{"compound": "Hf2CrN3", "space_group": "P-3m1", "method": "DFT (PBE)", "formation energy per atom [eV/atom]": -1.3}
{"compound": "ruthenium monosilicide", "space_group": "No. 187", "method": "DFT (PBE)", "formation energy per atom [eV/atom]": -0.5, "lab value": "RuSi (phase not stated): formation enthalpy = -67 kJ/mol (298 K)"}
{"compound": "Zr3TiO8", "space_group": "Pmm2", "method": "r2SCAN meta-GGA", "remark": "doubtful: it includes the strain energy of another functional's geometry", "formation energy per atom [eV/atom]": -3.6}
{"compound": "NaSiVO5", "space_group": "C2/c", "method": "PBE+U", "formation energy per atom [eV/atom]": -2.6}